Calculated properties

Hf1 O4 Sn1 in Cmmm, substitutional Y impurity at the Hf site (Y_Hf), -0.8% (010) epitaxial strain ({110} in tetragonal indexing), dopant fraction 1/4
functional: DFT-PBE
remark: doubtful: it includes the strain energy of another functional's geometry
substitution energy E_sub: 2.84 eV